Calculated properties

Compound	Space group	Theory	Remark	ΔHf [eV atom⁻¹]
SrPdMnGe2	I-4m2	DFT (r2SCAN)	doubtful: it includes the strain energy of another functional's geometry	-0.62